{"compound": "ordered VTe1.75Se0.25", "space_group": "P3m1", "method": "HSE06+D3(BJ)", "spin polarization near the Fermi level [%]": 22.48, "largest local spin magnetic moment μ_spin [μB]": 1.781}
{"compound": "Ni2AuCu", "space_group": "C2/m", "method": "HISS", "spin polarization near the Fermi level [%]": -9.49, "largest local spin magnetic moment μ_spin [μB]": 1.003}
{"compound": "Fe2PbO4 spinel", "method": "PBEsol", "remark": "not the ground state", "spin polarization near the Fermi level [%]": -36.34, "Voigt–Reuss–Hill shear modulus [GPa]": 18.13, "VRH-averaged elastic modulus E [GPa]": 52.04, "single-crystal elastic constant C11 [GPa]": 161.0, "single-crystal elastic constant C12 [GPa]": 121.1, "single-crystal elastic constant C44 [GPa]": 17.02}
{"compound": "Na2TiCrSe4", "space_group": "P2/m", "method": "PBEsol", "spin polarization near the Fermi level [%]": 82.50, "Voigt–Reuss–Hill shear modulus [GPa]": 28.41, "VRH-averaged elastic modulus E [GPa]": 71.81, "largest local spin magnetic moment μ_spin [μB]": 3.077, "Hill-averaged Poisson ratio": 0.264, "v_L (polycrystal) [km/s]": 4.358}
{"compound": "Pt6AuMn", "space_group": "Fm-3m", "method": "SCAN+rVV10", "remark": "not the ground state", "spin polarization near the Fermi level [%]": -12.19, "largest local spin magnetic moment μ_spin [μB]": 4.126}
{"compound": "Re2SSeTe2", "space_group": "P3m1", "method": "r²SCAN", "remark": "doubtful", "spin polarization near the Fermi level [%]": 48.31}
{"compound": "Ag3PdNi", "space_group": "P2/m", "method": "HSE06", "remark": "doubtful", "spin polarization near the Fermi level [%]": -9.41}
{"compound": "CoPdCu2N", "space_group": "P4/mmm", "system": "-3% biaxial strain in the (001) plane", "method": "PBEsol", "spin polarization near the Fermi level [%]": -64.28, "largest local spin magnetic moment μ_spin [μB]": 1.278, "⟨σ_∥⟩ (tension positive) [GPa]": -11.55}